Calculated properties

amorphous In-Zn mixed oxide with a molar In-to-Zn ratio of 2:1, In atom (with a share of the trapped electrons; neighbours O at 2.04, 2.18 and 2.31 Å; nearest metal In at 2.71 Å; 3.06 Å from the defect) at interstitial H (charge -1; as a hydroxyl; nearest metals Zn at 2.2 Å, In at 2.6 Å, Zn at 2.9 Å, In at 3.1 Å and In at 3.1 Å); r²SCAN (remark: such values missed their lab check, which had only other elements; a learned potential made the glass; the structure isn't a minimum in HSE06; it may ionize in a larger cell; metals trap two of the electrons, and in HSE06 such forms are almost never as stable as charge +1; includes a lasting rearrangement of the glass); ¹¹⁵In quadrupolar coupling constant C_Q -431 MHz; asymmetry parameter of the nuclear quadrupole interaction 0.65
glassy InGaZnO4, In atom (bonded to 4 O and 1 H; to 6 O without the defect; 1.91 Å from the defect) at an O vacancy holding one H (charge -1; as H on metal; the missing O was bonded to 1 In, 1 Ga and 1 Zn; nearest metals Ga at 1.4 Å, In at 1.7 Å, Zn at 2.2 Å, Zn at 3.3 Å and In at 3.5 Å); LAK on r²SCAN geometries (remark: such values missed their lab check, which had only other elements; a learned potential made the glass; metals trap two of the electrons, and in HSE06 such forms are almost never as stable as charge +1); ¹¹⁵In quadrupolar coupling constant C_Q 120 MHz
amorphous In-Ga-Zn-O (In:Ga:Zn = 10:1:1), In atom (bonded to 6 O; to 5 O without the defect; 3.45 Å from the defect) at an O vacancy (charge +2; the missing O was bonded to 3 In; nearest metals In at 2.1 Å, In at 2.3 Å, In at 2.5 Å, In at 2.9 Å and In at 3.4 Å); r²SCAN (remark: such values missed their lab check, which had only other elements; a learned potential made the glass); ¹¹⁵In quadrupolar coupling constant C_Q -331 MHz; asymmetry parameter of the nuclear quadrupole interaction 0.80
amorphous In-Ga oxide (In:Ga = 3:1), In atom (bonded to 5 O; to 6 O without the defect; 3.61 Å from the defect) at interstitial H (charge -1; as H on metal; nearest metals In at 1.8 Å, In at 2.0 Å, Ga at 2.4 Å, In at 2.9 Å and In at 3.5 Å); HSE06 on r²SCAN geometries (remark: such values missed their lab check, which had only other elements; a learned potential made the glass; usually not the lowest form at this charge; includes a lasting rearrangement of the glass); ¹¹⁵In quadrupolar coupling constant C_Q -243 MHz
amorphous In-Ga-Zn oxide (In:Ga:Zn = 2:1:1), In atom (bonded to 5 O at 2.05 to 2.40 Å), defect-free, quenched sample 7; LAK on r²SCAN geometries (remark: such values missed their lab check, which had only other elements; a learned potential made the glass); ¹¹⁵In quadrupolar coupling constant C_Q -237 MHz
amorphous In-Ga-Zn-O (In:Ga:Zn = 4:1:1), In atom (bonded to 6 O at 2.07 to 2.50 Å), defect-free, quenched sample 2; HSE06 on r²SCAN geometries (remark: such values missed their lab check, which had only other elements; a learned potential made the glass); ¹¹⁵In quadrupolar coupling constant C_Q 192 MHz
amorphous In-Ga-Zn-O (In:Ga:Zn = 2:2:1), In atom (bonded to 4 O at 1.99 to 2.12 Å), defect-free, quenched sample 8; r²SCAN (remark: such values missed their lab check, which had only other elements; a learned potential made the glass; the sign means little, as η is near 1); ¹¹⁵In quadrupolar coupling constant C_Q -343 MHz; asymmetry parameter of the nuclear quadrupole interaction 0.93
amorphous In2O3, In atom (bonded to 5 O; 2.60 Å from the defect) at interstitial H (charge -1; as a hydroxyl; nearest metals In at 2.6 Å, In at 2.7 Å, In at 3.0 Å, In at 3.2 Å and In at 3.2 Å); HSE06 on r²SCAN geometries (remark: such values missed their lab check, which had only other elements; a learned potential made the glass; it may ionize in a larger cell; metals trap two of the electrons, and in HSE06 such forms are almost never as stable as charge +1; includes a lasting rearrangement of the glass); ¹¹⁵In quadrupolar coupling constant C_Q 267 MHz
amorphous In-Ga-Zn-O (In:Ga:Zn = 3:1:2), In atom (bonded to 5 O; 2.77 Å from the defect) at interstitial H (charge +1; as a hydroxyl; nearest metals Zn at 2.5 Å, In at 2.5 Å, Zn at 2.7 Å, In at 2.8 Å and Ga at 3.5 Å); r²SCAN (remark: such values missed their lab check, which had only other elements; a learned potential made the glass; includes a lasting rearrangement of the glass); ¹¹⁵In quadrupolar coupling constant C_Q -390 MHz; asymmetry parameter of the nuclear quadrupole interaction 0.58
amorphous In-Ga mixed oxide with a molar In-to-Ga ratio of 1:1, In atom (bonded to 6 O; 3.61 Å from the defect) at interstitial H (charge -1; as H on metal; nearest metals In at 1.9 Å, In at 2.3 Å, In at 2.7 Å, In at 3.2 Å and Ga at 3.4 Å); r²SCAN (remark: such values missed their lab check, which had only other elements; a learned potential made the glass; usually not the lowest form at this charge); ¹¹⁵In quadrupolar coupling constant C_Q 168 MHz; asymmetry parameter of the nuclear quadrupole interaction 0.67
amorphous In-Zn mixed oxide with a molar In-to-Zn ratio of 1:3, In atom (bonded to 5 O; 3.66 Å from the defect) at an O vacancy holding two H (charge 0; as two H on metals; the missing O was bonded to 1 In and 3 Zn; nearest metals Zn at 2.1 Å, Zn at 2.1 Å, Zn at 2.3 Å, In at 2.3 Å and Zn at 3.2 Å); LAK on r²SCAN geometries (remark: such values missed their lab check, which had only other elements; a learned potential made the glass; the sign means little, as η is near 1); ¹¹⁵In quadrupolar coupling constant C_Q -162 MHz
amorphous In-Ga-Zn-O (In:Ga:Zn = 5:1:3), In atom (neighbours O at 2.11, 2.18, 2.18, 2.27 and 2.38 Å; H at 1.76 Å; nearest metal Zn at 2.98 Å; 1.76 Å from the defect) at interstitial H (charge -1; as H on metal; nearest metals In at 1.8 Å, Ga at 2.0 Å, Ga at 2.6 Å, Zn at 2.8 Å and In at 3.4 Å); r²SCAN (remark: such values missed their lab check, which had only other elements; a learned potential made the glass; usually not the lowest form at this charge); ¹¹⁵In quadrupolar coupling constant C_Q -287 MHz; asymmetry parameter of the nuclear quadrupole interaction 0.34
amorphous In-Ga-Zn-O (In:Ga:Zn = 1:3:2), In atom (neighbours O at 2.05, 2.09, 2.10 and 2.16 Å; nearest metal Ga at 3.17 Å; 2.1 Å from the defect) at an O vacancy (charge +2; the missing O was bonded to 2 In, 1 Ga and 1 Zn; nearest metals In at 2.1 Å, Ga at 2.2 Å, Zn at 2.5 Å, Zn at 3.6 Å and In at 3.6 Å); r²SCAN (remark: such values missed their lab check, which had only other elements; a learned potential made the glass); ¹¹⁵In quadrupolar coupling constant C_Q -173 MHz; asymmetry parameter of the nuclear quadrupole interaction 0.66
amorphous In-Ga-Zn-O (In:Ga:Zn = 2:1:2), In atom (bonded to 6 O at 2.12 to 2.37 Å), defect-free, quenched sample 4; HSE06 on r²SCAN geometries (remark: such values missed their lab check, which had only other elements; a learned potential made the glass); ¹¹⁵In quadrupolar coupling constant C_Q 267 MHz
amorphous In-Ga-Zn oxide (In:Ga:Zn = 3:1:1), In atom (bonded to 5 O; 3.10 Å from the defect) at interstitial H (charge -1; as H on metal; nearest metals In at 1.7 Å, In at 2.1 Å, In at 3.1 Å, In at 3.5 Å and Ga at 4.0 Å); HSE06 on r²SCAN geometries (remark: such values missed their lab check, which had only other elements; a learned potential made the glass; usually not the lowest form at this charge; includes a lasting rearrangement of the glass); ¹¹⁵In quadrupolar coupling constant C_Q 283 MHz
amorphous In-Ga-Zn oxide (In:Ga:Zn = 4:2:3), In atom (bonded to 5 O; to 6 O without the defect; 2.54 Å from the defect) at an O vacancy (charge 0; the missing O was bonded to 3 In and 1 Zn; nearest metals In at 1.8 Å, Zn at 1.8 Å, In at 2.5 Å, In at 3.1 Å and Zn at 3.6 Å); r²SCAN (remark: such values missed their lab check, which had only other elements; a learned potential made the glass); ¹¹⁵In quadrupolar coupling constant C_Q -159 MHz; asymmetry parameter of the nuclear quadrupole interaction 0.64